Simulation summary

With PBEsol + non-self-consistent spin-orbit coupling on rescaled r2SCAN geometries, we obtain for a freestanding 0.71-nm-thick (0001)-oriented thin film of hexagonal tungsten carbide (P-6m2) (5 atomic layers, W-terminated on both sides, T = 300 K, transport along [11-20]) (remark: not checked against measurements) a ballistic conductance normalised to width of 6.11 G₀/nm, an area-specific ballistic conductance G_bal/A of 0.670 ×10¹⁵ S/m², a (G_bal/A)/(G_bal/A)_bulk of 2.24 and a conductivity ratio σ/σ_bulk assuming equal, constant relaxation times of 2.12.
With r2SCAN meta-GGA, we obtain for a freestanding 1.18-nm-thick (001)-oriented thin film of tetragonal niobium arsenide (I41md) (asymmetric slab of 8 atomic layers, ordered N adlayer (8.3 atoms/nm²) on the Nb-terminated top surface, 300 K, transport along the lower-conductivity in-plane <100> direction) (remark: not checked against measurements) a ballistic conductance normalised to width of 4.74 G₀/nm, an area-specific ballistic conductance G_bal/A of 0.311 ×10¹⁵ S/m², a (G_bal/A)/(G_bal/A)_bulk of 6.17 and a conductivity ratio σ/σ_bulk assuming equal, constant relaxation times of 4.26.
With RPBE on rescaled r2SCAN geometries, we obtain for a freestanding 1.41-nm-thick (110)-oriented thin film of tetragonal copper dialuminide (I4/mcm) (atomic layers: 13, termination: Al on both faces, as-cut spacing to next Al layer: 1.35 Å, temperature: 300 K, transport direction: [1-1-1]) (remark: not checked against measurements) a ballistic conductance normalised to width of 14.2 G₀/nm, an area-specific ballistic conductance G_bal/A of 0.764 ×10¹⁵ S/m², a (G_bal/A)/(G_bal/A)_bulk of 0.787 and a conductivity ratio σ/σ_bulk assuming equal, constant relaxation times of 0.637.
With RPBE on rescaled PBEsol geometries, we obtain for a free-standing 3.99 nm thick (110) film of CoAl (Pm-3m) (20 atomic layers, 300 K, current along [001]) (remark: not checked against measurements) a ballistic conductance normalised to width of 25.5 G₀/nm, an area-specific ballistic conductance G_bal/A of 0.487 ×10¹⁵ S/m², a (G_bal/A)/(G_bal/A)_bulk of 1.04 and a conductivity ratio σ/σ_bulk assuming equal, constant relaxation times of 0.854.
With PBEsol on rescaled r2SCAN geometries, we obtain for a freestanding 0.68-nm-thick (110)-oriented thin film of cubic iridium (Fm-3m) (thickness: 5 atomic layers, top-side adsorbate: ordered F at 9.5 atoms/nm², temperature: 300 K, transport direction: [001]) (remark: not checked against measurements; functionals differ widely on its moments) a ballistic conductance normalised to width of 8.96 G₀/nm, an area-specific ballistic conductance G_bal/A of 1.02 ×10¹⁵ S/m², a (G_bal/A)/(G_bal/A)_bulk of 0.497, a conductivity ratio σ/σ_bulk assuming equal, constant relaxation times of 0.208 and a fraction of the adsorbate-free film's ballistic conductance along the same lattice direction of 0.678.
Calculations on a freestanding 1.34-nm-thick (110)-oriented thin film of cubic molybdenum (Im-3m) (6-layer slab at 300 K, current in the [1-1-1] direction) with r2SCAN meta-GGA (remark: not checked against measurements) yield a ballistic conductance normalised to width of 22.8 G₀/nm, an area-specific ballistic conductance G_bal/A of 1.32 ×10¹⁵ S/m², a (G_bal/A)/(G_bal/A)_bulk of 1.10 and a conductivity ratio σ/σ_bulk assuming equal, constant relaxation times of 0.929.
With RPBE on rescaled r2SCAN geometries, we obtain for a freestanding 3.05-nm-thick (001)-oriented thin film of tetragonal titanium aluminide (P4/mmm) (indices of the four-atom cell, 15 atomic layers, both faces Al-terminated, 300 K, current along [1-10]) (remark: not checked against measurements) a ballistic conductance normalised to width of 28.2 G₀/nm, an area-specific ballistic conductance G_bal/A of 0.708 ×10¹⁵ S/m², a (G_bal/A)/(G_bal/A)_bulk of 0.841 and a conductivity ratio σ/σ_bulk assuming equal, constant relaxation times of 0.744.
With RPBE on rescaled r2SCAN geometries, we obtain for a free-standing 0.7 nm thick (110) film of Ta (Im-3m) (3 atomic layers, 300 K, current along [001]) (remark: not checked against measurements) a Sharvin conductance per unit width with EF shifted by -0.2 eV of 15.2 G₀/nm, a Sharvin conductance per unit width with EF shifted by -0.1 eV of 15.8 G₀/nm, a Sharvin conductance per unit width with EF shifted by +0.1 eV of 16.5 G₀/nm and a Sharvin conductance per unit width with EF shifted by +0.2 eV of 15.1 G₀/nm.
Calculations on a freestanding 1.81-nm-thick (110)-oriented thin film of tetragonal molybdenum disilicide (I4/mmm) (thickness: 8 atomic layers, top-side adsorbate: ordered H at 5.6 atoms/nm², temperature: 300 K, transport direction: [1-1-1]) with RPBE on rescaled r2SCAN geometries (remark: not checked against measurements) yield a Sharvin conductance per unit width with EF shifted by -0.2 eV of 8.26 G₀/nm, a Sharvin conductance per unit width with EF shifted by -0.1 eV of 6.41 G₀/nm, a Sharvin conductance per unit width with EF shifted by +0.1 eV of 5.98 G₀/nm and a Sharvin conductance per unit width with EF shifted by +0.2 eV of 6.16 G₀/nm.
With r2SCAN meta-GGA, we obtain for a freestanding 0.8-nm-thick (100)-oriented thin film of cubic aluminum (Fm-3m) (4-layer slab at 300 K, current in the [011] direction) (remark: not checked against measurements) a Sharvin conductance per unit width with EF shifted by -0.2 eV of 15.6 G₀/nm, a Sharvin conductance per unit width with EF shifted by -0.1 eV of 15.6 G₀/nm, a Sharvin conductance per unit width with EF shifted by +0.1 eV of 14.9 G₀/nm and a Sharvin conductance per unit width with EF shifted by +0.2 eV of 14.5 G₀/nm.
Calculations on a freestanding 0.75-nm-thick (100)-oriented thin film of cubic ruthenium aluminide (Pm-3m) (5-atomic-layer slab, Al termination on both surfaces, ordered F overlayer adsorbed on the upper one at a coverage of 5.6 atoms/nm², 300 K, current ∥ [011]) with r2SCAN meta-GGA (remark: not checked against measurements) yield a ballistic conductance normalised to width of 6.01 G₀/nm, an area-specific ballistic conductance G_bal/A of 0.624 ×10¹⁵ S/m², a (G_bal/A)/(G_bal/A)_bulk of 0.458, a conductivity ratio σ/σ_bulk assuming equal, constant relaxation times of 0.443 and a fraction of the adsorbate-free film's ballistic conductance along the same lattice direction of 1.31.
With RPBE on rescaled r2SCAN geometries, we obtain for a freestanding 1.86-nm-thick (111)-oriented thin film of cubic nickel disilicide (Fm-3m) (18 atomic planes, Si termination top and bottom, bulk-truncated d12(Si–Ni) = 0.78 Å, 300 K, I ∥ [1-21]) (remark: not checked against measurements) a Sharvin conductance per unit width with EF shifted by -0.2 eV of 11.0 G₀/nm, a Sharvin conductance per unit width with EF shifted by -0.1 eV of 12.2 G₀/nm, a Sharvin conductance per unit width with EF shifted by +0.1 eV of 13.4 G₀/nm and a Sharvin conductance per unit width with EF shifted by +0.2 eV of 13.8 G₀/nm.
Calculations on a freestanding 1.06-nm-thick (110)-oriented thin film of cubic IrAl (Pm-3m) (thickness: 5 atomic layers, top-side adsorbate: ordered O at 7.9 atoms/nm², temperature: 300 K, transport direction: [001]) with r2SCAN meta-GGA (remark: not checked against measurements) yield a Sharvin conductance per unit width with EF shifted by -0.2 eV of 9.94 G₀/nm, a Sharvin conductance per unit width with EF shifted by -0.1 eV of 10.1 G₀/nm, a Sharvin conductance per unit width with EF shifted by +0.1 eV of 9.86 G₀/nm and a Sharvin conductance per unit width with EF shifted by +0.2 eV of 9.63 G₀/nm.
With r2SCAN meta-GGA, we obtain for a freestanding 1.1-nm-thick (111)-oriented thin film of cubic metallic rhodium (Fm-3m) (thickness: 5 atomic layers, top-side adsorbate: ordered H at 8 atoms/nm², temperature: 300 K, transport direction: [10-1]) (remark: not checked against measurements; magnetic here, unlike the bulk, perhaps spuriously; functionals differ widely on its moments) a ballistic conductance normalised to width of 23.4 G₀/nm, an area-specific ballistic conductance G_bal/A of 1.65 ×10¹⁵ S/m², a (G_bal/A)/(G_bal/A)_bulk of 0.713, a conductivity ratio σ/σ_bulk assuming equal, constant relaxation times of 0.537, a percentage of ballistic conductance carried by majority-spin electrons of 50 % and a fraction of the adsorbate-free film's ballistic conductance along the same lattice direction of 0.931.
With PBEsol + non-self-consistent spin-orbit coupling on rescaled r2SCAN geometries, we obtain for a freestanding 0.67-nm-thick (110)-oriented thin film of cubic tungsten (Im-3m) (thickness: 3 atomic layers, top-side adsorbate: ordered O at 7 atoms/nm², temperature: 300 K, transport direction: [001]) (remark: not checked against measurements) a Sharvin conductance per unit width with EF shifted by -0.2 eV of 7.75 G₀/nm, a Sharvin conductance per unit width with EF shifted by -0.1 eV of 7.31 G₀/nm, a Sharvin conductance per unit width with EF shifted by +0.1 eV of 7.53 G₀/nm and a Sharvin conductance per unit width with EF shifted by +0.2 eV of 7.45 G₀/nm.
Calculations on a freestanding 0.94-nm-thick (110)-oriented thin film of cubic niobium metal (Im-3m) (4-layer slab at 300 K, current in the [001] direction) with r2SCAN meta-GGA (remark: not checked against measurements) yield a ballistic conductance normalised to width of 19.9 G₀/nm, an area-specific ballistic conductance G_bal/A of 1.64 ×10¹⁵ S/m², a (G_bal/A)/(G_bal/A)_bulk of 0.859 and a conductivity ratio σ/σ_bulk assuming equal, constant relaxation times of 0.801.